First-principles data

transition-state theory on r²SCAN+rVV10 gives tris(acetylacetonato)iridium adsorbed on bare Ru(0001) (1.57 nm² cell) (remark: crowded by its periodic images; the adsorbed molecule has a nearly broken bond) an Arrhenius E_des for intact molecular desorption at 250 °C of 4.65 eV, a lg(A/s⁻¹) for desorption of the undissociated molecule, T = 250 °C of 22.9, a decadic logarithm of the molecular desorption rate constant in s⁻¹ at 150 °C of -32.6, a decadic logarithm of the molecular desorption rate constant in s⁻¹ at 250 °C of -21.9, a decadic logarithm of the molecular desorption rate constant in s⁻¹ at 350 °C of -14.8 and a decadic logarithm of the molecular desorption rate constant in s⁻¹ at 450 °C of -9.6. transition-state theory on optB88-vdW//r²SCAN+rVV10 predicts that tetrakis(dimethylamido)hafnium adsorbed on a full inhibitor layer of phenylphosphonic acid (bound by PhPO3H2 → PC6H6O3* + ½ H2; 2.0 per nm²) on clean (110) facet of W (1.48 nm² cell) (remark: not checked against measurements; with estimated vibrations) has an Arrhenius E_des for intact molecular desorption at 250 °C of 1.01 eV, a decadic logarithm of the molecular desorption rate constant in s⁻¹ at 150 °C of 7.1, a decadic logarithm of the molecular desorption rate constant in s⁻¹ at 250 °C of 9.4 and a decadic logarithm of the molecular desorption rate constant in s⁻¹ at 350 °C of 10.9. transition-state theory on ωB97M-V//r²SCAN+rVV10 predicts that (dimethylamino)dimethyl(3,3,3-trifluoropropyl)silane adsorbed on amorphous HfO2 with 6.7 OH per nm² (1.19 nm² cell) (remark: not checked against measurements; one patch of a glass that a learned potential made) has an Arrhenius E_des for intact molecular desorption at 250 °C of 1.38 eV, a decadic logarithm of the molecular desorption rate constant in s⁻¹ at 150 °C of 3.7, a decadic logarithm of the molecular desorption rate constant in s⁻¹ at 250 °C of 6.9, a decadic logarithm of the molecular desorption rate constant in s⁻¹ at 350 °C of 9.0 and a decadic logarithm of the molecular desorption rate constant in s⁻¹ at 450 °C of 10.5. transition-state theory on r²SCAN+rVV10 predicts that tricarbonyl(cycloheptatriene)molybdenum adsorbed on a full inhibitor layer of trimethoxy(propyl)silane (bound by Si(nPr)(OMe)3 → SiC5H13O2* + CH3O*; 1.7 per nm²), less one molecule per cell, on pristine (100) surface of TiN (1.78 nm² cell) (remark: not checked against measurements; with estimated vibrations) has an Arrhenius E_des for intact molecular desorption at 250 °C of 2.04 eV, a lg(A/s⁻¹) for desorption of the undissociated molecule, T = 250 °C of 20.2, a decadic logarithm of the molecular desorption rate constant in s⁻¹ at 150 °C of -4.1, a decadic logarithm of the molecular desorption rate constant in s⁻¹ at 250 °C of 0.6 and a decadic logarithm of the molecular desorption rate constant in s⁻¹ at 350 °C of 3.7. transition-state theory on r²SCAN+rVV10 gives bis(ethylcyclopentadienyl)ruthenium adsorbed on a full inhibitor layer of benzoic acid (bound by PhCOOH + OH* → C7H5O2* + H2O; 3.4 per nm²) on amorphous SiO2 with 4.1 OH per nm² (1.45 nm² cell) (remark: not checked against measurements; one patch of a glass that a learned potential made; the slab has a lower form; with estimated vibrations) an Arrhenius E_des for intact molecular desorption at 250 °C of 0.70 eV, a lg(A/s⁻¹) for desorption of the undissociated molecule, T = 250 °C of 18.2, a decadic logarithm of the molecular desorption rate constant in s⁻¹ at 150 °C of 9.8, a decadic logarithm of the molecular desorption rate constant in s⁻¹ at 250 °C of 11.5 and a decadic logarithm of the molecular desorption rate constant in s⁻¹ at 350 °C of 12.5.